formula, case, method, remark, "lowest segregation energy, referenced to a substitutional site in bulk TaN (negative values favour segregation) [eV]"
Al_Ta substitutional defect at the (11-21) twin boundary in WC-type TaN, solute coverage of one atom per 0.66 nm², RPBE, not checked against measurements, -1.31